Computed values

crystal	system	method	remark	ionization energy [eV]
ordered Mg0.5Cd0.5I1.25Cl0.75	freestanding sheet, in-plane strain: +1%, biaxial	PBEsol	-	6.18
GaTe	sheet	HSE06@PBE	-	5.65
chromium trichloride	freestanding sheet, in-plane strain: -1.5%, biaxial	LDA	-	6.53
ZrSnS4	freestanding sheet	WC	-	6.59
PbBi2Se4	freestanding sheet	SCAN	-	6.13
BiSbSe3	freestanding sheet	HSE06@PBE	-	5.78
Hf2TiSnS8	freestanding sheet, +0.5% in-plane uniaxial strain perpendicular to the shortest lattice vector	HSEsol	-	6.94
zinc(II) oxide	freestanding sheet	PBE	-	4.28
PbTiBr6	sheet	PBE	-	6.55
ZrS2	sheet, -1% biaxial strain in its plane	LDA	-	6.42
HfPtS2Se2	sheet	PBEsol	doubtful	5.34
HfSSe	freestanding sheet	HSE06	doubtful	6.17
cadmium(II) bromide	freestanding sheet, at the lattice parameters of HgBr2	LDA	-	7.25
Bi3Sb3SeS2Te6	freestanding sheet, in-plane strain: +0.8%, biaxial	PBEsol	doubtful	5.05
InSe	sheet, +0.75% biaxial strain in its plane	PBE+D3(BJ)+SOC	-	5.86
In3SbTe6	freestanding sheet, at the lattice parameters of Bi3SbTe6	PBEsol	doubtful	5.31
BiSbS3	sheet, on the lattice of BiSbSe3	r2SCAN	doubtful	6.41
Ga3TeSeS	freestanding sheet, in-plane strain: +1.5%, biaxial	LDA	-	5.84
BiSbSeTe2	freestanding sheet, in-plane strain: +2%, biaxial	PBEsol	doubtful	5.28
ordered In0.5Ga0.5Se	freestanding sheet, uniaxial strain ε_xx = +0.8%, x ∥ shortest lattice vector	PBEsol	doubtful	5.85
In6Se5S	freestanding sheet	HSE06	-	6.54
ordered Hf0.5Ti0.5S2	freestanding sheet, in-plane strain: +2%, biaxial	PBE	-	6.29
Si3C5	sheet, +0.8% biaxial strain in its plane	PBE	doubtful	4.88
W2MoTe6	freestanding sheet	PBEsol	-	4.83